Calculated properties

monoclinic BaHBr₂ in No. 10 by rSCAN (remark: doubtful) => directional harmonic mean hole mass ⟨1/m_h*⟩⁻¹ 0.957 m_e
Ba2Y2AgAuTe6 in Amm2 by rMS-RPBEl => directional harmonic mean hole mass ⟨1/m_h*⟩⁻¹ 0.306 m_e, E_mix (ref. BaYAgTe₃ and BaYAuTe₃, both Cmcm) -0.194 meV atom⁻¹
monoclinic Bi₅SbS₃Te₆ in No. 8, freestanding sheet, 1 layer by r2SCAN+D3(BJ) => directional harmonic mean hole mass ⟨1/m_h*⟩⁻¹ 0.372 m_e
tetragonal Pb₂FeTaO₆ in No. 87 by DFT (r2SCAN) (remark: not the ground state; doubtful) => directional harmonic mean hole mass ⟨1/m_h*⟩⁻¹ 0.748 m_e
orthorhombic InAl₄Sb₅ in No. 44 by DFT (PBEsol) => directional harmonic mean hole mass ⟨1/m_h*⟩⁻¹ 0.160 m_e, median optical excitation energy 3.358 eV
monoclinic InAlTe₃ in No. 14 by mBEEF => directional harmonic mean hole mass ⟨1/m_h*⟩⁻¹ 0.718 m_e
GaSF in Pnnm, sheet, 3 layers by r2SCAN+D3(BJ) (remark: doubtful) => directional harmonic mean hole mass ⟨1/m_h*⟩⁻¹ 3.726 m_e
Sr2Sn3O8 in C2/m by DFT (PBEsol) (remark: doubtful) => directional harmonic mean hole mass ⟨1/m_h*⟩⁻¹ 4.961 m_e